Computed values

When an O atom (bonded to 1 In and 2 Zn; 3.50 Å from the defect) at an O vacancy holding one H (charge +1; as H on metal; the missing O was bonded to 1 Ga and 3 Zn; nearest metals Ga at 1.9 Å, Zn at 2.1 Å, Zn at 2.7 Å, Zn at 3.3 Å and Zn at 3.4 Å) in low-density non-crystalline InGaZnO4 (mass density 5.53 g/cm³) is calculated with HSE06 on r²SCAN geometries (remark: such values missed their lab check; a learned potential made the glass), the ¹⁷O quadrupolar coupling constant C_Q is 3.66 MHz.